First-principles data

r²SCAN+rVV10 predicts that C2H12ClNNa2O8P2 (P21/m, monoclinic) has a n(N 2p) per atom summed over filled states of 3.9, an occupied N 2p band centre relative to the VBM of -6.91 eV, a n(H 1s) per atom summed over filled states of 0.5, an occupied H 1s band centre relative to the VBM of -5.98 eV, a n(Cl 3p) per atom summed over filled states of 5.7 and an occupied Cl 3p band centre relative to the VBM of -0.24 eV. r²SCAN gives La2Rh5Zn2Sn (P4/mbm) a n(Zn 3d) per atom summed over filled states of 9.9, a DOS-weighted average of E − EF over occupied Zn 3d states of -7.30 eV, a n(Sn 5s) per atom summed over filled states of 1.3, a DOS-weighted average of E − EF over occupied Sn 5s states of -7.88 eV, a n(Sn 5p) per atom summed over filled states of 2.7 and a DOS-weighted average of E − EF over occupied Sn 5p states of -3.10 eV. r²SCAN predicts that MgCu2Zn2 (R-3m, rhombohedral) has a n(Cu 3d) per atom summed over filled states of 9.8, a DOS-weighted average of E − EF over occupied Cu 3d states of -3.43 eV, a n(Zn 3d) per atom summed over filled states of 10 and a DOS-weighted average of E − EF over occupied Zn 3d states of -7.75 eV. r²SCAN predicts that Sc3Pd2AuIn3 (P-62m) has a n(Sc 3d) per atom summed over filled states of 1.7, a DOS-weighted average of E − EF over occupied Sc 3d states of -1.89 eV, a n(Pd 4d) per atom summed over filled states of 9.3, a DOS-weighted average of E − EF over occupied Pd 4d states of -3.34 eV, a n(Au 5d) per atom summed over filled states of 9.5 and a DOS-weighted average of E − EF over occupied Au 5d states of -5.34 eV. r²SCAN+U+rVV10 gives C12H14MnN4O14 (P-1, triclinic) a n(N 2p) per atom summed over filled states of 2.0, an occupied N 2p band centre relative to the VBM of -8.49 eV, a n(H 1s) per atom summed over filled states of 0.5 and an occupied H 1s band centre relative to the VBM of -7.59 eV. r²SCAN predicts that K2PbO3 (potassium plumbate) (P63/mcm, hexagonal) has a n(O 2p) per atom summed over filled states of 5.0 and an occupied O 2p band centre relative to the VBM of -0.97 eV. r²SCAN gives Li3PtIn3O8 (R-3m, rhombohedral) a n(O 2p) per atom summed over filled states of 5.0 and an occupied O 2p band centre relative to the VBM of -2.72 eV. r²SCAN gives W7Cr (R-3m, rhombohedral) a n(W 5d) per atom summed over filled states of 4.9, a DOS-weighted average of E − EF over occupied W 5d states of -3.23 eV, a n(Cr 3d) per atom summed over filled states of 5.1 and a DOS-weighted average of E − EF over occupied Cr 3d states of -2.25 eV. r²SCAN+U gives NaNi2AtO6 (R3, rhombohedral) a n(Ni 3d) per atom summed over filled states of 8.2, an occupied Ni 3d band centre relative to the VBM of -2.61 eV, a n(At 6p) per atom summed over filled states of 1.6, an occupied At 6p band centre relative to the VBM of -5.89 eV, a n(O 2p) per atom summed over filled states of 5.0 and an occupied O 2p band centre relative to the VBM of -2.62 eV. r²SCAN+rVV10 predicts that In2SnSb3 (Cc) has a n(In 5s) per atom summed over filled states of 1.2, a DOS-weighted average of E − EF over occupied In 5s states of -6.57 eV, a n(In 5p) per atom summed over filled states of 1.8, a n(Sn 5s) per atom summed over filled states of 1.6, a DOS-weighted average of E − EF over occupied Sn 5s states of -7.75 eV and a n(Sn 5p) per atom summed over filled states of 2.3. r²SCAN+rVV10 gives KHgSbSe3 (P21/m) a n(K 3p) per atom summed over filled states of 6.0, an occupied K 3p band centre relative to the VBM of -13.53 eV, a n(Hg 5d) per atom summed over filled states of 10, an occupied Hg 5d band centre relative to the VBM of -6.42 eV, a n(Sb 5s) per atom summed over filled states of 1.9 and an occupied Sb 5s band centre relative to the VBM of -7.94 eV. r²SCAN predicts that ZnCrO4 (Cmcm) has a n(Zn 3d) per atom summed over filled states of 9.9, an occupied Zn 3d band centre relative to the VBM of -4.36 eV, a n(Cr 3d) per atom summed over filled states of 3.9, an occupied Cr 3d band centre relative to the VBM of -4.00 eV, a n(O 2p) per atom summed over filled states of 4.8 and an occupied O 2p band centre relative to the VBM of -2.72 eV. r²SCAN gives Ce4Co2Sn5 (C2/m, monoclinic) a n(Sn 5s) per atom summed over filled states of 1.4, a DOS-weighted average of E − EF over occupied Sn 5s states of -7.43 eV, a n(Sn 5p) per atom summed over filled states of 2.8 and a DOS-weighted average of E − EF over occupied Sn 5p states of -2.35 eV. r²SCAN gives CaSc2In3 (P4/mmm) a n(Sc 3d) per atom summed over filled states of 1.9, a DOS-weighted average of E − EF over occupied Sc 3d states of -1.71 eV, a n(In 5s) per atom summed over filled states of 1.3, a DOS-weighted average of E − EF over occupied In 5s states of -5.84 eV, a n(In 5p) per atom summed over filled states of 2.5 and a DOS-weighted average of E − EF over occupied In 5p states of -2.38 eV. r²SCAN predicts that ErMn2Ge2 (I4/mmm) has a n(Er 5d) per atom summed over filled states of 2.1, a DOS-weighted average of E − EF over occupied Er 5d states of -2.94 eV, a n(Mn 3d) per atom summed over filled states of 5.6, a DOS-weighted average of E − EF over occupied Mn 3d states of -3.09 eV, a n(Ge 4s) per atom summed over filled states of 1.4 and a DOS-weighted average of E − EF over occupied Ge 4s states of -9.46 eV. r²SCAN predicts that Nb2AuGa (P4/mmm, tetragonal) has a n(Ga 4p) per atom summed over filled states of 2.4 and a DOS-weighted average of E − EF over occupied Ga 4p states of -3.25 eV. r²SCAN predicts that HfPdPtCu (I-4m2, tetragonal) has a n(Hf 5d) per atom summed over filled states of 3.0, a DOS-weighted average of E − EF over occupied Hf 5d states of -3.30 eV, a n(Pd 4d) per atom summed over filled states of 9.2, a DOS-weighted average of E − EF over occupied Pd 4d states of -3.70 eV, a n(Pt 5d) per atom summed over filled states of 9.0 and a DOS-weighted average of E − EF over occupied Pt 5d states of -3.83 eV. r²SCAN gives YAu2Zn3 (P6/mmm, hexagonal) a n(Y 4d) per atom summed over filled states of 2.5, a DOS-weighted average of E − EF over occupied Y 4d states of -2.49 eV, a n(Au 5d) per atom summed over filled states of 9.7, a DOS-weighted average of E − EF over occupied Au 5d states of -5.27 eV, a n(Zn 3d) per atom summed over filled states of 10 and a DOS-weighted average of E − EF over occupied Zn 3d states of -7.64 eV. r²SCAN+rVV10 gives C10H6N4O4 (P21/c, monoclinic) a n(C 2p) per atom summed over filled states of 2.6, an occupied C 2p band centre relative to the VBM of -4.61 eV, a n(H 1s) per atom summed over filled states of 0.7, an occupied H 1s band centre relative to the VBM of -5.54 eV, a n(O 2p) per atom summed over filled states of 4.3 and an occupied O 2p band centre relative to the VBM of -3.34 eV. r²SCAN+rVV10 predicts that C28H20N2O4 (P-1, triclinic) has a n(N 2p) per atom summed over filled states of 3.3 and an occupied N 2p band centre relative to the VBM of -3.64 eV. r²SCAN gives AcRuPN (P4/nmm, tetragonal) a n(Ac 6d) per atom summed over filled states of 1.7, a DOS-weighted average of E − EF over occupied Ac 6d states of -3.60 eV, a n(Ac 5f) per atom summed over filled states of 0.4, a DOS-weighted average of E − EF over occupied Ac 5f states of -3.87 eV, a n(Ru 4d) per atom summed over filled states of 7.4 and a DOS-weighted average of E − EF over occupied Ru 4d states of -3.09 eV. r²SCAN gives Bi2Mg4O9 (P-3c1, trigonal) a n(Bi 6s) per atom summed over filled states of 1.0, an occupied Bi 6s band centre relative to the VBM of -8.37 eV, a n(Bi 6p) per atom summed over filled states of 1.1, an occupied Bi 6p band centre relative to the VBM of -3.61 eV, a n(O 2p) per atom summed over filled states of 5.2 and an occupied O 2p band centre relative to the VBM of -1.66 eV. r²SCAN gives alpha-silicon nitride (P31c, trigonal) a n(Si 3p) per atom summed over filled states of 1.1, an occupied Si 3p band centre relative to the VBM of -5.22 eV, a n(N 2p) per atom summed over filled states of 4.6 and an occupied N 2p band centre relative to the VBM of -3.91 eV. r²SCAN+rVV10 predicts that Tl3Re2OBr10 (I4/mmm, tetragonal) has a n(O 2p) per atom summed over filled states of 4.6, an occupied O 2p band centre relative to the VBM of -6.05 eV, a n(Br 4p) per atom summed over filled states of 5.3 and an occupied Br 4p band centre relative to the VBM of -2.60 eV.